Computed values

With PW91, we obtain for a sheet of AuI (remark: doubtful) a conduction-band effective mass of 1.56 m_0.